Computed values

GaNbO4 (P2/c), (001) face, t_film = 7.4 Å / HSE06 / mean nearest-neighbour distance: 1.879 Å / film thickness (nucleus to nucleus): 6.582 Å / minimum distance between any two atoms: 1.795 Å
Ca3Mg2Zn2, (100)-oriented film, roughly 11 angstroms thick, using the ordered phase's crystallographic axes, outermost magnesium atoms replaced by indium / PBEsol / mean nearest-neighbour distance: 2.830 Å / height difference Δz between the highest and lowest atoms: 8.746 Å / nearest-neighbour distance from a substitution site to the rest of the slab: 2.754 Å
Ag4Cu (P4/nmm), (100) face, t_film = 5.7 Å / PBEsol / mean nearest-neighbour distance: 2.635 Å / film thickness (nucleus to nucleus): 5.367 Å / minimum distance between any two atoms: 2.387 Å
LaSc2Al3, (110)-oriented film, roughly 12 angstroms thick, using the ordered phase's crystallographic axes, outermost aluminum atoms replaced by gallium / PBEsol / mean nearest-neighbour distance: 2.921 Å / height difference Δz between the highest and lowest atoms: 10.16 Å / nearest-neighbour distance from a substitution site to the rest of the slab: 2.807 Å